Computed values

The (001) surface of MnP-type NiSi [Pnma] (11.0 Å film) was studied in PET-OMat-S (machine-learned potential), where its surface formation energy equals 1.8 J m-2.

Within PBEsol, a (1 1 0)-oriented surface of niobium metal (9.2 Å thick film) is found to have a surface formation energy of 2.3 J m-2. Experimentally, Nb (Im-3m) has a mean surface energy of 2.1 J/m² (high temperature, near melting point).

A (11-20)-oriented surface of AlInO3 [R3c] (7.7 Å thick film) was studied in r²SCAN, where its surface formation energy equals 1.5 J m-2.

A (11-20)-oriented surface of PtAu [P-6m2] (9.7 Å thick film) was studied in MACE-MPA-0 (machine-learned potential), where its surface formation energy equals 1.3 J m-2.

Within revPBE, a (11-20)-oriented surface of Ag3In [P-6m2] (6.1 Å thick film) is found to have a surface formation energy of 0.6 J m-2.

Within PBEsol, a (1 0 0)-oriented surface of orthorhombic ruthenium diboride (5.7 Å thick film) is found to have a surface formation energy of 2.9 J m-2.

Within r²SCAN, a (1 1 0)-oriented surface of thortveitite-type zinc pyrovanadate (15.1 Å thick film) is found to have a surface formation energy of 0.5 J m-2.

Within EAM (force field), a (1 0 0)-oriented surface of Co2AgCu4 [C2/m] (5.3 Å thick film) is found to have a surface formation energy of 1.8 J m-2.